First-principles data

gas-phase dissociative electron attachment e⁻ + 4-MeOC6H4NH2 → C6H6N⁻ (SMILES Nc1cc[c]cc1) + OCH3, parent molecule: 4-methoxyaniline
functional: r²SCAN-D4//ωB97X-D3(BJ)
remark: not checked against measurements
thermochemical threshold Eth(0 K): 3.21 eV

the gas-phase dissociative electron attachment e⁻ + AsF4 → AsF3⁻ + F
functional: PBE0-D3(BJ)//ωB97X-D3(BJ)
remark: not checked against measurements
thermochemical threshold Eth(0 K): 0.79 eV

gas-phase dissociative electron attachment e⁻ + Al(OMe)3 → Al(OMe)2⁻ + OCH3
functional: CCSD(T)//ωB97X-D3(BJ)
remark: not checked against measurements
thermochemical threshold Eth(0 K): 3.45 eV

gas-phase DEA reaction GaH2Br + e⁻ → GaHBr⁻ + H
functional: ωB97M-V//ωB97X-D3(BJ)
remark: not checked against measurements
thermochemical threshold Eth(0 K): 1.19 eV

dissociative (e,2e) reaction of gas-phase AsCl yielding As⁺ and atomic Cl
functional: PBE0-D3(BJ)//ωB97X-D3(BJ)
remark: not checked against measurements; an atom's spin-orbit lowering may be too small
thermochemical threshold Eth(0 K): 13.05 eV

gas-phase dissociative electron attachment e⁻ + Si(iPr)Cl2 → Si(iPr)Cl⁻ + Cl
functional: CCSD(T)//ωB97X-D3(BJ)
remark: not checked against measurements
thermochemical threshold Eth(0 K): 2.41 eV

gas-phase DEA reaction CHBrI2 + e⁻ → CHBrI⁻ + I
functional: r²SCAN-D4//ωB97X-D3(BJ)
remark: not checked against measurements
thermochemical threshold Eth(0 K): 0.04 eV

V(CF3)Cl2⁺ (rearranged) + Cl + 2e⁻ channel in the electron ionization of gas-phase V(CF3)Cl3
functional: B2GP-PLYP-D3(BJ)//ωB97X-D3(BJ)
remark: not checked against measurements
thermochemical threshold Eth(0 K): 11.23 eV

Mo(OH)2 + O⁺ + 2e⁻ channel in the electron ionization of gas-phase MoO(OH)2
functional: ωB97M-V//ωB97X-D3(BJ)
remark: not checked against measurements; a ground state's spin is unsure
thermochemical threshold Eth(0 K): 20.42 eV

gas-phase dissociative ionization e⁻ + Al(NMe2)2 → Al(NMe2) + NMe2⁺ + 2 e⁻
functional: PBE0-D3(BJ)//ωB97X-D3(BJ)
remark: not checked against measurements; a ground state's spin is unsure; the ion is taken intact, though it has a lower isomer
thermochemical threshold Eth(0 K): 10.66 eV

the gas-phase dissociative ionization e⁻ + LaMe2(OH) → LaMe(OH)⁺ + CH3 + 2 e⁻
functional: CCSD(T)//ωB97X-D3(BJ)
remark: not checked against measurements
thermochemical threshold Eth(0 K): 7.70 eV

gas-phase dissociative electron attachment e⁻ + Hf(iPr)(OMe)3 → Hf(OMe)3 + iPr⁻
functional: B2GP-PLYP-D3(BJ)//ωB97X-D3(BJ)
remark: not checked against measurements
thermochemical threshold Eth(0 K): 3.32 eV

gas-phase DEA pathway from Cr(PF3)3 to the fragment anion PF3⁻ and its neutral counterpart Cr(PF3)2
functional: ωB97M-V//ωB97X-D3(BJ)
remark: not checked against measurements; a ground state's spin is unsure
thermochemical threshold Eth(0 K): 1.31 eV

dissociative electron ionisation of an isolated MoO2H molecule into Mo(O)H⁺, atomic oxygen and 2 outgoing electrons
functional: CCSD(T)//ωB97X-D3(BJ)
remark: not checked against measurements; some of this molecule's thresholds have a large triples correction
thermochemical threshold Eth(0 K): 14.40 eV

reaction SiOF(OH)(g) + e⁻ → SiF(OH)(g) + O⁻(g)
functional: r²SCAN-D4//ωB97X-D3(BJ)
remark: not checked against measurements
thermochemical threshold Eth(0 K): 4.16 eV

gas-phase DEA reaction CF3OCF3 + e⁻ → CF3OCF2⁻ + F, parent molecule: bis(trifluoromethyl) ether
functional: r²SCAN-D4//ωB97X-D3(BJ)
remark: not checked against measurements
thermochemical threshold Eth(0 K): 3.23 eV

the gas-phase dissociative electron attachment e⁻ + MoO2H → MoO2 + H⁻
functional: r²SCAN-D4//ωB97X-D3(BJ)
remark: not checked against measurements
thermochemical threshold Eth(0 K): 2.33 eV

gas-phase ion-pair dissociation e⁻ + SnBr4 → SnBr3⁺ + Br⁻ + e⁻
functional: ωB97M-V//ωB97X-D3(BJ)
remark: not checked against measurements
thermochemical threshold Eth(0 K): 7.91 eV

the gas-phase dissociative electron attachment e⁻ + GeMe3Et → GeMe2Et + CH3⁻
functional: r²SCAN-D4//ωB97X-D3(BJ)
remark: not checked against measurements
thermochemical threshold Eth(0 K): 3.29 eV

gas-phase dissociative electron attachment e⁻ + Mo(PhEt)(CO) → Mo(CO)⁻ + PhEt, PhEt: ethylbenzene
functional: B2GP-PLYP-D3(BJ)//ωB97X-D3(BJ)
remark: not checked against measurements; the double hybrid and the other functionals disagree; a ground state's spin is unsure
thermochemical threshold Eth(0 K): 2.62 eV

NH2CHCH2NH2 + H⁺ + 2e⁻ channel in the electron ionization of gas-phase H2NCH2CH2NH2, parent molecule: ethylenediamine
functional: r²SCAN-D4//ωB97X-D3(BJ)
thermochemical threshold Eth(0 K): 17.20 eV

dissociative electron ionisation of an isolated TiCl4(CO) molecule into TiCl3(CO)⁺, atomic chlorine and 2 outgoing electrons
functional: r²SCAN-D4//ωB97X-D3(BJ)
remark: not checked against measurements
thermochemical threshold Eth(0 K): 11.45 eV

the gas-phase dissociative electron attachment e⁻ + HfCpH3 → HfCpH2 + H⁻
functional: B2GP-PLYP-D3(BJ)//ωB97X-D3(BJ)
remark: not checked against measurements
thermochemical threshold Eth(0 K): 2.79 eV

the gas-phase dissociative ionization e⁻ + RhCl(CO) → RhCl⁺ + CO + 2 e⁻
functional: PBE0-D3(BJ)//ωB97X-D3(BJ)
remark: not checked against measurements; a ground state's spin is unsure
thermochemical threshold Eth(0 K): 10.99 eV